Task: estimate the r2SCAN+U result for NiCoP2O7 [C2].
Answer: 2p-projected electron count per O site in the occupied bands 5.1 and VBM-referenced center of mass of the occupied O 2p partial DOS -3.63 eV

Task: estimate the r2SCAN+rVV10 result for hexagonal CeI2F [P63/mmc, no. 194].
Answer: 2p-projected electron count per F site in the occupied bands 5.5 and VBM-referenced center of mass of the occupied F 2p partial DOS -6.17 eV

Q: What does r2SCAN give for FeGeSi30 [P1]?
A: The 3p-projected electron count per Si site in the occupied bands is 2.8 and the VBM-referenced center of mass of the occupied Si 3p partial DOS is -3.41 eV.

Task: estimate the r2SCAN+rVV10 result for monoclinic Tl2CeBiS4 [P2/m, no. 10].
Answer: 6s-projected electron count per Bi site in the occupied bands 2.0, VBM-referenced center of mass of the occupied Bi 6s partial DOS -11.14 eV, 6p-projected electron count per Bi site in the occupied bands 2.1, 3p-projected electron count per S site in the occupied bands 4.6 and VBM-referenced center of mass of the occupied S 3p partial DOS -3.28 eV

Task: estimate the r2SCAN result for SrRh2GaSn [P4/nmm].
Answer: 5s-projected electron count per Sn site in the occupied bands 1.4, Sn 5s-band center vs. E_F (occupied states) -7.98 eV, 5p-projected electron count per Sn site in the occupied bands 2.9 and Sn 5p-band center vs. E_F (occupied states) -3.05 eV

Task: estimate the r2SCAN result for rhombohedral YNi4P2 [R-3m, no. 166].
Answer: 4d-projected electron count per Y site in the occupied bands 2.3, Y 4d-band center vs. E_F (occupied states) -3.01 eV, 3d-projected electron count per Ni site in the occupied bands 8.9, Ni 3d-band center vs. E_F (occupied states) -2.16 eV, 3p-projected electron count per P site in the occupied bands 3.9 and P 3p-band center vs. E_F (occupied states) -5.03 eV

Q: What does r2SCAN give for tetragonal NiRu4Ir4 [I4/mmm, no. 139]?
A: The 3d-projected electron count per Ni site in the occupied bands is 8.8, the Ni 3d-band center vs. E_F (occupied states) is -2.00 eV, the 4d-projected electron count per Ru site in the occupied bands is 7.2, the Ru 4d-band center vs. E_F (occupied states) is -3.41 eV, the 5d-projected electron count per Ir site in the occupied bands is 7.8 and the Ir 5d-band center vs. E_F (occupied states) is -3.88 eV.

Task: estimate the r2SCAN result for Co3As [Cmcm].
Answer: 3d-projected electron count per Co site in the occupied bands 7.8, Co 3d-band center vs. E_F (occupied states) -2.51 eV, 4s-projected electron count per As site in the occupied bands 1.7, As 4s-band center vs. E_F (occupied states) -12.42 eV, 4p-projected electron count per As site in the occupied bands 3.9 and As 4p-band center vs. E_F (occupied states) -5.06 eV

Q: What does r2SCAN+rVV10 give for tetragonal BaSr3Bi2O [I4mm, no. 107]?
A: The 5p-projected electron count per Ba site in the occupied bands is 6.0, the VBM-referenced center of mass of the occupied Ba 5p partial DOS is -13.55 eV, the 6s-projected electron count per Bi site in the occupied bands is 1.8, the VBM-referenced center of mass of the occupied Bi 6s partial DOS is -9.67 eV, the 6p-projected electron count per Bi site in the occupied bands is 4.9 and the VBM-referenced center of mass of the occupied Bi 6p partial DOS is -1.14 eV.

Task: estimate the r2SCAN result for Ca5Ir3O12 [P-62m].
Answer: 5d-projected electron count per Ir site in the occupied bands 6.5, Ir 5d-band center vs. E_F (occupied states) -4.18 eV, 2p-projected electron count per O site in the occupied bands 5.1 and O 2p-band center vs. E_F (occupied states) -3.94 eV

Task: estimate the r2SCAN+rVV10 result for triclinic C13H9N5O2 [P-1, no. 2].
Answer: 2p-projected electron count per N site in the occupied bands 2.9 and VBM-referenced center of mass of the occupied N 2p partial DOS -4.76 eV

Q: What does r2SCAN give for TaNiAs [Pnma]?
A: The 4p-projected electron count per As site in the occupied bands is 3.7 and the As 4p-band center vs. E_F (occupied states) is -5.87 eV.

Q: What does r2SCAN+rVV10 give for triclinic C14H14Cl2FeN3O3 [P-1, no. 2]?
A: The 2p-projected electron count per N site in the occupied bands is 3.6, the VBM-referenced center of mass of the occupied N 2p partial DOS is -4.48 eV, the 1s-projected electron count per H site in the occupied bands is 0.7, the VBM-referenced center of mass of the occupied H 1s partial DOS is -5.54 eV, the 3d-projected electron count per Fe site in the occupied bands is 5.8 and the VBM-referenced center of mass of the occupied Fe 3d partial DOS is -4.07 eV.

Task: estimate the r2SCAN result for hexagonal Zr9Al4O3 [P63/mmc, no. 194].
Answer: 4d-projected electron count per Zr site in the occupied bands 3.0, Zr 4d-band center vs. E_F (occupied states) -1.95 eV, 3p-projected electron count per Al site in the occupied bands 2.3, Al 3p-band center vs. E_F (occupied states) -3.09 eV, 2p-projected electron count per O site in the occupied bands 4.8 and O 2p-band center vs. E_F (occupied states) -7.10 eV

Task: estimate the r2SCAN result for EuPdIn4 [Cmcm].
Answer: 5d-projected electron count per Eu site in the occupied bands 1.8, Eu 5d-band center vs. E_F (occupied states) -2.64 eV, 4f-projected electron count per Eu site in the occupied bands 6.8, Eu 4f-band center vs. E_F (occupied states) -0.43 eV, 4d-projected electron count per Pd site in the occupied bands 9.3 and Pd 4d-band center vs. E_F (occupied states) -3.42 eV

Q: What does r2SCAN+rVV10 give for monoclinic C2H2BrN3Zn [P21/c, no. 14]?
A: The 3d-projected electron count per Zn site in the occupied bands is 10, the VBM-referenced center of mass of the occupied Zn 3d partial DOS is -4.87 eV, the 2p-projected electron count per C site in the occupied bands is 2.5, the VBM-referenced center of mass of the occupied C 2p partial DOS is -5.31 eV, the 2p-projected electron count per N site in the occupied bands is 3.7 and the VBM-referenced center of mass of the occupied N 2p partial DOS is -4.61 eV.

Q: What does r2SCAN+rVV10 give for orthorhombic La2SnN [Cccm, no. 66]?
A: The 5d-projected electron count per La site in the occupied bands is 1.7, the La 5d-band center vs. E_F (occupied states) is -2.41 eV, the 4f-projected electron count per La site in the occupied bands is 0.2, the La 4f-band center vs. E_F (occupied states) is -2.11 eV, the 5s-projected electron count per Sn site in the occupied bands is 1.5 and the Sn 5s-band center vs. E_F (occupied states) is -6.85 eV.

Task: estimate the r2SCAN result for tetragonal La2IrIn8 [P4/mmm, no. 123].
Answer: 5s-projected electron count per In site in the occupied bands 1.1, In 5s-band center vs. E_F (occupied states) -5.43 eV, 5p-projected electron count per In site in the occupied bands 1.8 and In 5p-band center vs. E_F (occupied states) -2.87 eV

Q: What does r2SCAN give for YbGa5 [I4/mmm]?
A: The 5d-projected electron count per Yb site in the occupied bands is 1.8, the Yb 5d-band center vs. E_F (occupied states) is -4.10 eV, the 4f-projected electron count per Yb site in the occupied bands is 13.8, the Yb 4f-band center vs. E_F (occupied states) is -0.49 eV, the 4s-projected electron count per Ga site in the occupied bands is 1.0 and the Ga 4s-band center vs. E_F (occupied states) is -7.01 eV.

Task: estimate the r2SCAN result for orthorhombic SrAgGa2Sn [Imm2, no. 44].
Answer: 4d-projected electron count per Ag site in the occupied bands 9.8, Ag 4d-band center vs. E_F (occupied states) -5.23 eV, 4s-projected electron count per Ga site in the occupied bands 1.2, Ga 4s-band center vs. E_F (occupied states) -6.67 eV, 4p-projected electron count per Ga site in the occupied bands 2.4 and Ga 4p-band center vs. E_F (occupied states) -3.24 eV

Task: estimate the r2SCAN result for Ag3Au4Sn [I4/mmm].
Answer: 4d-projected electron count per Ag site in the occupied bands 9.9, Ag 4d-band center vs. E_F (occupied states) -4.73 eV, 5d-projected electron count per Au site in the occupied bands 9.8, Au 5d-band center vs. E_F (occupied states) -4.52 eV, 5s-projected electron count per Sn site in the occupied bands 1.7 and Sn 5s-band center vs. E_F (occupied states) -7.42 eV

Q: What does r2SCAN give for orthorhombic La11Ni4Zn9 [Cmmm, no. 65]?
A: The 3d-projected electron count per Zn site in the occupied bands is 9.9 and the Zn 3d-band center vs. E_F (occupied states) is -7.13 eV.

Task: estimate the r2SCAN result for rhombohedral Pu2Al3Ge [R-3m, no. 166].
Answer: 4s-projected electron count per Ge site in the occupied bands 1.2, Ge 4s-band center vs. E_F (occupied states) -8.68 eV, 4p-projected electron count per Ge site in the occupied bands 2.7 and Ge 4p-band center vs. E_F (occupied states) -3.30 eV

Task: estimate the r2SCAN result for rubidium carnallite (RbMgCl3·6H2O).
Answer: 3p-projected electron count per Cl site in the occupied bands 5.7 and VBM-referenced center of mass of the occupied Cl 3p partial DOS -0.25 eV